Calculated properties

compound  system  theory  remark  result
dissociation of adsorbed CH<sub>3</sub>OH to adsorbed CH<sub>3</sub>O and H on Ir(211) with 1.6 preadsorbed acetylacetonate ligands per nm²  1.82 nm² cell, acac: acetylacetonate  RPBE//rev-vdW-DF2  not checked against measurements; the layer has a lower arrangement that the search missed; the search may have missed a lower arrangement of the layer  reaction energy (each species adsorbed separately) -0.56 eV
amorphous HfO2 with 6.7 F per nm²  O atom (bonded to H and C; donating an H bond to F) of intact adsorbed HCOOH, coverage 0.84 per nm²  PBEsol ΔSCF on r2SCAN+rVV10 geometries  not checked against measurements; one small patch, and a learned potential made the glass; the surface is metastable, as it has a lower form; at best metastable, as a reacted form is lower; a bond of the surface opens; less sure, as electrons probably drifted into a level that the hole pulls down  core-level O 1s binding-energy shift (relative to O bonded to H and C in gaseous HCOOH) -0.89 eV
bilayer of PtSSe (Se-Pt-S from the bottom) on H-MoTe2 in AbA CbA stacking  sites lettered from the bottom, anions in capitals, strained to a common lattice  LDA  not checked against measurements  energy relative to AbA BaC stacking 31.83 meV per unit cell; interlayer spacing between the facing atomic planes 3.153 Å; electrostatic potential step (vacuum above minus below) -868.1 mV; interlayer shear mode of rigid layers 14.2 cm-1; interlayer breathing mode of rigid layers 21.2 cm-1
Ge(100)-(2×1) with every dimer capped by one OH and one H, the OH groups aligned on one side of the row  surface Ge atom (bonded to H and 2 Ge, and to F of the adsorbate; 1.6 Å below the adsorbate-free surface's top heavy atom) beside reacted F2 (split into 2 × F (on Ge)), coverage 0.78 per nm²  r2SCAN on r2SCAN+rVV10 geometries  other products may be lower  Bader charge of Ge (ground state) 0.92 e; Bader charge of Ge (with the core hole, counting its charge) 0.79 e